{"formula": "Si(100)-(2×1):Cl with one Cl on each dimer atom", "case": "etch step (*Si)2SiCl2 + HCl(g) → (*Si)SiCl3 + *SiH (HCl breaking the Si-Si back bond; once the site has reacted with 1 HCl), 1.18 nm² surface cell", "xc": "ωB97M-V//r²SCAN+rVV10 with a CCSD(T) cluster correction", "remark": "not checked against measurements; includes the strain of a crowded layer", "pre-reaction adsorption energy, negative for a bound state [eV]": -0.18, "energy of the product relative to the separated reactants [eV]": -0.69}
{"formula": "OH-terminated SiO2(101) (α-cristobalite, single silanols, 4.9 OH nm⁻²)", "case": "etch step (*O)3Ti(OH) + HCl(g) → (*O)3TiCl + H2O(g) (HCl replacing OH; Ti in place of the reacting Si atom), 1.63 nm² surface cell", "xc": "r²SCAN+rVV10", "remark": "not checked against measurements", "pre-reaction adsorption energy (negative = favorable) [eV]": -0.42, "ΔE_rxn with reactants and products at infinite separation [eV]": -0.25, "energy of the adsorbed products relative to the separated reactants [eV]": -0.88, "E_des of the gaseous product [eV]": 0.63}
{"formula": "otherwise H-terminated Si(001)-(2×1)", "case": "reaction SiH2Cl2(g) → SiHCl2* + H* (dissociative adsorption; SiHCl2 goes to the Ge atom and H to the Si atom) at the two atoms of one dimer (bare Si and bare Ge), 2.36 nm² surface cell", "xc": "RPBE//r²SCAN+rVV10", "remark": "not checked against measurements", "adsorption energy prior to reaction, negative for binding [eV]": 0.15, "E(product) − E(separated reactants) [eV]": -1.37}